First-principles data

formula & space group & theory & remark & result \\
\hline
Ca-Zn-Ga compound CaZnGa$_{2}$ & Cmcm, no. 63 & DFT-r2SCAN & - & shortest Ga–Ga distance 2.60 angstrom; first-neighbor distance r(Zn–Ga) 2.70 angstrom; first-neighbor distance r(Ca–Ga) 3.03 angstrom \\
V-Mo-Sn compound V$_{4}$Mo$_{3}$Sn & P4/mmm, no. 123 & DFT-r2SCAN & - & Bader partial charge averaged over V sites 0.66 e; Bader partial charge averaged over Mo sites -0.62 e; Bader partial charge averaged over Sn sites -0.79 e \\
(H$_{5}$O$_{2}$)(BF$_{4}$) & P2$_{1}$/c, no. 14 & r2SCAN+rVV10 & - & splitting of the top two valence bands 0.00 eV \\
La$_{5}$YN$_{6}$ (lanthanum yttrium nitride) & C2/m, no. 12 & DFT-HSE06 & - & theoretical electronic band gap 0.82 eV \\
Y$_{9}$InSi$_{3}$S$_{21}$ & R3, no. 146 & DFT-r2SCAN & - & Bader partial charge averaged over Y sites 2.06 e; Bader partial charge averaged over In sites 1.38 e; Bader partial charge averaged over Si sites 2.71 e; Bader partial charge averaged over S sites -1.34 e \\
Sc$_{6}$SnP$_{2}$S$_{3}$ & C2/m, no. 12 & DFT-r2SCAN & - & interband part of Im ε(ω) at a photon energy of 3 eV 8.0; interband part of Im ε(ω) at a photon energy of 5 eV 7.3 \\
Hf-Rh-Ir compound Hf$_{2}$RhIr & Cmcm, no. 63 & DFT-r2SCAN & metallic, and in good metals electrons carry most of the heat & K/G 2.83; longitudinal speed of sound 4.39 km/s; transverse sound velocity 2.15 km/s; Debye velocity 2.42 km/s; Θ$_{D}$ 276 K; amorphous limit of the lattice thermal conductivity 0.71 W/m-K \\
FeGa$_{2}$SnO$_{6}$ (iron gallium tin oxide) & P1, no. 1 & r2SCAN+U & - & shear modulus μ 71.9 GPa; elastic modulus (E) 192 GPa; negative ratio of transverse to axial strain 0.33; crystal density 6.42 g/cm³; bulk modulus B 189 GPa; universal anisotropy index A^U 0.57 \\
Rh-In-Ga compound Rh$_{3}$In$_{2}$Ga & Cmmm, no. 65 & DFT-r2SCAN & - & resistivity–mean free path product along the worst axis 20.4 ×10⁻¹⁶ Ω m² \\
Cs$_{2}$NaSmBr$_{6}$ (cesium sodium samarium bromide) & Fm$\bar{3}$m, no. 225 & r2SCAN+rVV10 shifted to the HSE06 gap & - & direct absorption edge (α = 10 μm⁻¹) 5.68 eV; direct contribution to the absorption coefficient at 589 nm 0.00 per μm; ideal solar cell efficiency for a 0.5 μm thick absorber with direct absorption only 0.0 % \\
TlCuZrTeS$_{2}$ & Cmcm, no. 63 & r2SCAN+rVV10 & - & zz component of the Tl electric-field-gradient tensor in its principal axis system 8.06 ×10²¹ V/m²; EFG asymmetry (Tl) 0.85; zz component of the Cu electric-field-gradient tensor in its principal axis system 1.85 ×10²¹ V/m²; EFG asymmetry (Cu) 0.25; absolute value of the nuclear quadrupole coupling constant of copper 9.84 MHz; frequency of the uppermost Cu NQR line 4.97 MHz \\
Gd$_{3}$CI$_{3}$ & P2$_{1}$/m, no. 11 & r2SCAN+rVV10 & - & shear modulus μ 26.1 GPa; elastic modulus (E) 63.0 GPa; negative ratio of transverse to axial strain 0.21; crystal density 7.16 g/cm³; bulk modulus B 35.2 GPa; universal anisotropy index A^U 0.25 \\
Cs$_{2}$U$_{3}$O$_{8}$(TeO$_{3}$)$_{2}$ & P$\bar{1}$, no. 2 & r2SCAN shifted to the HSE06 gap + SOC & - & direct absorption edge (α = 1 μm⁻¹) 3.76 eV; theoretical offset of the absorption onset above the band gap 0.19 eV; direct absorption edge (α = 10 μm⁻¹) 4.33 eV; direct contribution to the absorption coefficient at 589 nm 0.00 per μm; ideal solar cell efficiency for a 0.5 μm thick absorber with direct absorption only 0.4 % \\
Ca$_{3}$Ga$_{2}$Ge$_{2}$ (calcium gallium germanide) & C2/m, no. 12 & DFT-r2SCAN & - & Bader partial charge averaged over Ca sites 1.37 e; Bader partial charge averaged over Ga sites -0.73 e; Bader partial charge averaged over Ge sites -1.33 e \\
V3C & Pnma & DFT-r2SCAN & - & σ$_{abs}$/V for a small spherical nanoparticle in water at λ = 400–700 nm 10 μm²/μm³; σ$_{abs}$/V for a small spherical nanoparticle in water at λ = 700–1350 nm 3.6 μm²/μm³ \\
H$_{4}$B$_{2}$O$_{4}$ (tetrahydroxydiboron) & P2$_{1}$/c, no. 14 & r2SCAN+rVV10 shifted to the HSE06 gap & - & refractive index at 589 nm at 28° to the c axis 1.48; n$_{b}$(589 nm) 1.61; refractive index at 589 nm for light polarized at 51° to a 1.62 \\
In2Se & C2/m & r2SCAN+rVV10 & - & N_5s(E$_{F}$) of In in states/(eV·In atom) 0.080; N_5p(E$_{F}$) of In in states/(eV·In atom) 0.24; N_4p(E$_{F}$) of Se in states/(eV·Se atom) 0.11 \\
V$_{2}$MoTe$_{5}$Se & Cm, no. 8 & r2SCAN+rVV10 & - & largest sphere-integrated spin magnetisation 1.28 μ_B; E(best non-AM order) − E(best AM order) -119 meV per magnetic atom \\
BaPd2In2 & C2/m & DFT-r2SCAN & - & density of electronic states at ε$_{F}$ 0.49 per eV per atom \\
Ba-Sr-Ca-Rh compound BaSr$_{2}$CaRh & P4/mmm, no. 123 & DFT-r2SCAN & - & real part of the dielectric constant at a wavelength of 633 nm -1.1; imaginary part of the dielectric function at 633 nm 11 \\
Zn$_{6}$P$_{5}$ (zinc phosphide) & R$\bar{3}$c, no. 167 & DFT-r2SCAN & - & unscreened free-electron (Drude) plasma energy 2.68 eV; smallest eigenvalue of the unscreened plasma frequency tensor 2.08 eV; lowest plasmon energy 16.50 eV; solar-weighted absorptance of an optically thick sample 63 %; light transmittance τ$_{v}$ of a 10 nm layer 51 %; hyperbolic bandwidth 0.05 eV \\
Mn4Pd5Ag & Pmmm & DFT-r2SCAN & - & bulk modulus B$_{0}$ 141 GPa \\
Ba-Au compound Ba$_{3}$Au$_{2}$ & P$\bar{3}$m1, no. 164 & DFT-r2SCAN & - & lightness in the CIE L*a*b* color space 78; CIELAB a* 1; CIE b* 25; CIELAB chroma 25 \\
C$_{13}$H$_{16}$Ru & P$\bar{1}$, no. 2 & r2SCAN+rVV10 & - & elastic stiffness C44 5.2 GPa; elastic stiffness C55 6.4 GPa; elastic stiffness C66 7.5 GPa; elastic stiffness C14 -0.6 GPa; elastic stiffness C15 -1.7 GPa; elastic stiffness C16 3.4 GPa \\